We ran DFT (r2SCAN) on orthorhombic CrVHf (Imma, orthorhombic) and found that its theoretical band gap with spin-orbit coupling is 0.00 eV. When orthorhombic Pt3PdNb2 (Pmm2, orthorhombic) is calculated with DFT (r2SCAN), the theoretical band gap with spin-orbit coupling is 0.00 eV.